Computed values

According to rev-vdW-DF2, the band of the bend of OH bonded to Si (the highest in wavenumber of 3 such; one mode per cell) at the reacting site before the step O-H* + SiH3(NiPr2) → O-SiH3* + HNiPr2 on amorphous SiO2 surface carrying 4.1 × 10¹⁴ OH/cm² (1.5 nm² supercell) (remark: not checked against measurements; one small patch, and a learned potential made the glass) has a per-cell infrared absorption intensity for light polarized normal to the surface of 14 km/mol.
According to PBEsol on r2SCAN geometries, Bi diffusion via vacancies in tantalum(III) nitride (TaN) (P-6m2, hexagonal) (substituting for Ta, as a complex with a vacant Ta site) (remark: not checked against measurements; a structure wasn't relaxed in its final electronic state) has an impurity–vacancy binding energy (positive if attractive) of 0.87 eV.
At the LAK on r2SCAN geometries level, an O atom (bonded to 2 In and 2 Zn; 3.34 Å from the defect) at an O vacancy holding one H (charge -1; as H on metal; the missing O was bonded to 2 In and 2 Zn; nearest metals In at 1.7 Å, In at 2.0 Å, Zn at 2.3 Å, Zn at 2.9 Å and Ga at 3.6 Å) in a-In–Ga–Zn–O with cation ratio In:Ga:Zn = 5:1:3 (remark: such values missed their lab check; a learned potential made the glass; it may ionize in a larger cell; metals trap two of the electrons, and in HSE06 such forms are almost never as stable as charge +1) shows a ¹⁷O C_Q of 2.68 MHz.
At the PBEsol on r2SCAN geometries level, dissolved Ag in NiSi2 (Fm-3m) (rich limits set by the pure elements or spontaneous vacancies, ignoring other compounds) (remark: not checked against measurements) shows an activation energy for interstitial diffusion at equilibrium under Ni-rich conditions, referenced to the most stable site of 5.20 eV and an activation energy for interstitial diffusion at equilibrium under Si-rich conditions, referenced to the most stable site of 4.53 eV.
According to r2SCAN molecular dynamics, the recoil ejection of O from the surface of bare tetragonal SrTiO3(001), SrO-ended (kick along the outward normal to the O atom, which has 1 O-Ti and 4 O-Sr bonds to the surface and is outermost, 1.21 nm² cell at 0 K, one trajectory after a recoil of 10.05 eV) (remark: the fragment may still share charge with the slab where its flight was stopped) has a ΔE_pot(t = 45.57 fs) of 6.45 eV and a ΔE_pot(t = 53.79 fs) of 7.13 eV.
At the ωB97M-V//r2SCAN+rVV10 level, WF6 on AlN(0001), top Al atoms three-quarters OH-terminated and one-quarter H2O-terminated (molecularly adsorbed at 1.00 per nm²) (remark: not checked against measurements; the slab has an unscreened polarization field; the surface is metastable, as it has a lower form; a bond of the surface opens) shows an adsorption energy (negative if bound) of -1.66 eV.
According to rev-vdW-DF2, a WSe2 multilayer of 6 layers stacked AbA/CaC/BcB/CaC/AbA/BcB from the bottom up (stacking listed bottom to top, anions in uppercase) (remark: not checked against measurements) has a VBM relative to the vacuum level above of -5.166 eV and an E_CBM − E_vac (top side) of -4.150 eV.
At the r2SCAN+rVV10 on rescaled r2SCAN geometries level, an interstitial B atom (B_i) in vanadium disilicide (VSi2) (P6_222, hexagonal) (B at the most stable site, with 4 Si and 4 V neighbors, relative to α-rhombohedral boron) (remark: not checked against measurements) shows a dissolution energy neglecting zero-point vibrations of 1.33 eV.